Simulation summary

CoV2Se4 (C2/m), -1% uniaxial strain along [100] by DFT (r2SCAN) → longest Co–neighbour distance in the first coordination sphere 2.449 angstrom, average strain perpendicular to the loading direction 0.205 %
monoclinic CoNiCu (C2), -4.5% biaxial strain in the (010) plane by DFT-PBEsol → longest Co–neighbour distance in the first coordination sphere 2.638 angstrom, strain perpendicular to the (010) plane 4.853 %
monoclinic Mo2CoS4 (C2/m), +1% biaxial strain in the (010) plane by DFT-PBE → longest Co–neighbour distance in the first coordination sphere 2.340 angstrom, strain perpendicular to the (010) plane -0.585 %
orthorhombic Co2PtAl (Pmmm), +1.6% biaxial strain in the (100) plane by DFT-PBEsol → longest Co–neighbour distance in the first coordination sphere 2.717 angstrom, strain perpendicular to the (100) plane -0.956 %
orthorhombic Co2Ge (Pnma), -1.5% uniaxial strain along [100] by DFT-PBE → longest Co–neighbour distance in the first coordination sphere 2.757 angstrom, average strain perpendicular to the loading direction 0.379 %
monoclinic FeCoB2 (P21/m), +4.5% uniaxial strain along [001] by DFT-PBEsol → longest Co–neighbour distance in the first coordination sphere 2.150 angstrom, average strain perpendicular to the loading direction -1.412 %
monoclinic PtCo7Ge7Si (Cm), -1% biaxial strain in the (010) plane by DFT-PBEsol → longest Co–neighbour distance in the first coordination sphere 2.960 angstrom, strain perpendicular to the (010) plane 1.612 %
orthorhombic MnFeCo2Ni4 (Pmm2), +1% uniaxial strain along [100] by DFT-PBE → longest Co–neighbour distance in the first coordination sphere 2.539 angstrom, average strain perpendicular to the loading direction -0.336 %
orthorhombic WFeCo2P2 (Pmc21) by DFT-PBE → longest Co–neighbour distance in the first coordination sphere 2.277 angstrom
monoclinic CoPtNi2Si4 (Pm), -2% biaxial strain in the (010) plane by DFT-PBE → longest Co–neighbour distance in the first coordination sphere 2.814 angstrom, strain perpendicular to the (010) plane 2.798 %
orthorhombic Ru4RhCo3 (Pmm2), +2% biaxial strain in the (001) plane by DFT-PBEsol → longest Co–neighbour distance in the first coordination sphere 2.688 angstrom, strain perpendicular to the (001) plane -1.371 %
monoclinic Co3Fe (C2/m), +1.2% biaxial strain in the (001) plane by DFT-PBEsol → longest Co–neighbour distance in the first coordination sphere 2.507 angstrom, strain perpendicular to the (001) plane -1.239 %
orthorhombic FeCoNi2 (Pmm2), +2.4% biaxial strain in the (010) plane by DFT-PBEsol → longest Co–neighbour distance in the first coordination sphere 2.528 angstrom, strain perpendicular to the (010) plane -2.728 %
orthorhombic Ba2CoSe2O6Cl2 (Pnnm), -1.5% uniaxial strain along [010] by DFT-PBEsol → longest Co–neighbour distance in the first coordination sphere 2.035 angstrom, average strain perpendicular to the loading direction 0.513 %
orthorhombic CoCuSi2 (Pmc21) by DFT-PBEsol → longest Co–neighbour distance in the first coordination sphere 2.354 angstrom
monoclinic CoPd2NiGe4 (Pm), +2% biaxial strain in the (001) plane by DFT-PBEsol → longest Co–neighbour distance in the first coordination sphere 2.981 angstrom, strain perpendicular to the (001) plane -2.229 %
orthorhombic Li2CoCl4 (Cmmm), -4.5% biaxial strain in the (001) plane by DFT-PBE → longest Co–neighbour distance in the first coordination sphere 2.467 angstrom, strain perpendicular to the (001) plane 2.300 %
orthorhombic FeCoPtNi (Pmmm), at 1.5 GPa by DFT-PBE → longest Co–neighbour distance in the first coordination sphere 2.609 angstrom, volumetric strain -0.726 %
CoFe (C2/m), +3% uniaxial strain along [010] by DFT-PBE → longest Co–neighbour distance in the first coordination sphere 2.491 angstrom, average strain perpendicular to the loading direction -0.779 %
monoclinic CoGe (C2/m), +0.8% biaxial strain in the (001) plane by DFT (LDA) → longest Co–neighbour distance in the first coordination sphere 2.659 angstrom, strain perpendicular to the (001) plane -0.505 %
orthorhombic CoGe2 (Cmce), -0.5% uniaxial strain along [010] by DFT-PBEsol → longest Co–neighbour distance in the first coordination sphere 2.517 angstrom, average strain perpendicular to the loading direction 0.140 %
monoclinic Ba2H6CoO6 (P21/c), +3.6% biaxial strain in the (010) plane by DFT-PBE → longest Co–neighbour distance in the first coordination sphere 2.139 angstrom, strain perpendicular to the (010) plane -3.486 %
orthorhombic TaMoIr3Co3 (Amm2), -0.75% biaxial strain in the (010) plane by DFT-PBEsol → longest Co–neighbour distance in the first coordination sphere 2.894 angstrom, strain perpendicular to the (010) plane 0.579 %
orthorhombic CoP4 (Immm) by DFT-PBEsol → longest Co–neighbour distance in the first coordination sphere 2.317 angstrom